Q: What does LAK give for Rh3Te8 (space group R-3, #148) (structure optimized with r2SCAN) (remark: without dispersion, so weakly bound layers or chains may lie too far apart)?
A: The ρ₀λ product along a (constant mean free path approximation) is 30.0 ×10⁻¹⁶ Ω m², the ρλ along the c axis at constant λ is 101 ×10⁻¹⁶ Ω m² and the resistivity × mean free path (constant MFP, based on direction-averaged conductivity) is 39.2 ×10⁻¹⁶ Ω m².

Q: What does rev-vdW-DF2 give for an ordered monolayer of the aminosilane C16H21NSi (O-H* + R-SiMe2(NMe2) → O-SiMe2R* + HNMe2, R = biphenyl-4-yl) on hydroxylated α-Al2O3(0001) (15.3 bridging OH/nm²) (remark: not checked against measurements; a small difference, which magnifies errors; at one density or more, includes a rearrangement of the surface)?
A: The energy change per molecule added on taking the packing density from 2.56 to 3.41 per nm² (negative if energy is released) is 2.7 eV.

Q: What does rev-vdW-DF2 give for the surface reaction SiH2(CH3)2_ads → SiH(CH3)2_ads + H_ads on single-crystal Cu(111)?
A: The transition-state Si–H bond length for the bond being broken is 1.96 angstrom, the modulus of the imaginary harmonic frequency of the transition structure on a rigid slab is 468 cm^-1, the net Bader charge of the adsorbate at the transition state is -0.01 e and the E_ZPE(TS) − E_ZPE(IS) is -0.07 eV.

Task: estimate the HSE06 ΔSCF on r2SCAN+rVV10 geometries result for an N atom (in C9H24HfN3; bonded to 2 C and Hf; one of 3 alike) of the adsorbed product of the step O-H* + Hf(NEtMe)4 → O-Hf(NEtMe)3* + HNEtMe on Ge(100)-(2×1):H,OH with one of each on every dimer and all OH along the same edge of the row (coverage = 0.78/nm2) (remark: its lab check passed, but had no case like this; the product may have lower forms).
Answer: N 1s BE (vs. E_vac of the adsorbate-free surface, one-point calibration to experiment) 402.31 eV

Q: What does LDA on r2SCAN+rVV10 geometries give for a free-standing rutile (P42/mnm) TiO2(101) slab with 5 cation layers (clean surface) (remark: not checked against measurements; these methods wrongly put other TiO2 phases below rutile)?
A: The energy with the rutile-structured bulk (P42/mnm) taken as zero is 438.9 meV per cation.

Task: estimate the RPBE at r2SCAN's lattice result for the complex formed by N substituting for O and a vacant Ga site in β-gallium oxide (net charge +4, Ga and O sites with coordination numbers 4 and 4 respectively, near-Cs geometry of C1 symmetry).
Answer: average distance between the defect N atom and 3 neighboring O atoms 1.266 angstrom

Q: What does ωB97M(2)//PBE0-D3(BJ) give for the gas-phase reaction [AlMe2(OAc)]2 → 2 AlMe2(OAc) (remark: not checked against measurements)?
A: The dissociation enthalpy at 298 K is 111.8 kJ/mol.

Task: estimate the HISS + transition-state theory with a kT/h prefactor result for an O vacancy near the interface of an amorphous HfO2 layer on a MoS2 monolayer (3.1 Å into the amorphous HfO2 from interface 1, total charge +1, reaction: H in the O vacancy → the vacancy + H on a nearby anion) (remark: one path at one site in one model; the products have a lower arrangement; not checked against measurements).
Answer: log10 of the ZPE-corrected reverse rate constant in s⁻¹ at 125 °C 7.6 and log10 of the ZPE-corrected reverse rate constant in s⁻¹ at 400 °C 10.0

Q: What does ωB97M-V//PBE0-D3(BJ) give for the gas-phase reaction Ni(CH2CHCH2)Cp → Ni(CH2CHCH2) + Cp (remark: not checked against measurements; unsure, as CCSD(T) disagrees)?
A: The molar reaction enthalpy at 298 K is 368.1 kJ/mol.

Q: What does B2GP-PLYP-D3(BJ)//ωB97X-D3(BJ) give for gaseous NbBr (name: niobium monobromide) (remark: not checked against measurements)?
A: The vertical ionization energy is 7.14 eV, the adiabatic ionisation potential (AIP) is 7.03 eV and the vertical electron affinity is 0.94 eV.

Task: estimate the HSE06 (partly with r2SCAN force constants) + T-matrix and Boltzmann transport result for substitutional O in cubic diamond (carbon) (q = +1, S = 1/2, n_def = 1 × 10²⁰ cm⁻³, T = 300 K, RTA solution, no scattering by free electrons or holes) (remark: the same calculation in r2SCAN missed its lab check on dopants that give free carriers; leaves out scattering by the defect's spin or reorientation; from a small supercell, whose images affect the defect strongly).
Answer: 50% accumulation frequency of the lattice thermal conductivity 6.3 THz and phonon MFP at 50% thermal conductivity accumulation 1600 nm

Task: estimate the r2SCAN on PBEsol geometries result for Sc on Mo's site at the 1/2⟨111⟩ 71° mixed dislocation in Mo (space group Im-3m) (Burgers vector 1/2⟨111⟩, line along ⟨111⟩, glide plane (110), one defect per 8.1 Å of line) (remark: this method missed its lab check in other metals).
Answer: dislocation binding energy E_b (E_b > 0 means attraction) 0.73 eV

Task: estimate the HSE06 ΔSCF on r2SCAN+rVV10 geometries result for an N atom (in C10H31N5Ta; bonded to 2 C and Ta; one of 4 alike) of reacted Ta(NMe2)5 (turned into C10H31N5Ta (with H from the slab, on O)) on low-cristobalite SiO2 (101) facet terminated by single silanols at 4.9/nm² (coverage = 0.61/nm2) (remark: its lab check passed, but had no case like this; other products may be lower).
Answer: N 1s BE (vs. E_vac of the adsorbate-free surface, one-point calibration to experiment) 403.27 eV

Q: What does rev-vdW-DF2 give for the reaction Al(N(CH3)2)2(EtCp)* → Al(N(CH3)2)2* + (EtCp)* on Al/Ni-terminated NiAl(110) (remark: an earlier saddle may be higher)?
A: The transition-state Al–C bond length for the bond being broken is 3.07 angstrom, the modulus of the imaginary harmonic frequency of the transition structure on a rigid slab is 74 cm^-1, the net Bader charge of the adsorbate at the transition state is -0.23 e and the E_ZPE(TS) − E_ZPE(IS) is -0.10 eV.

Task: estimate the r2SCAN + SOC result for Hf5CuSb3 (space group P63/mcm, #193) (structure optimized with r2SCAN).
Answer: average Fermi velocity 3.91 ×10⁵ m/s

Q: What does PBE0-D3(BJ)//ωB97X-D3(BJ) give for the gas-phase ion-pair formation e⁻ + VO2Br → VO2⁺ + Br⁻ + e⁻ (remark: not checked against measurements)?
A: The E_th (thermochemical, 0 K) is 9.05 eV.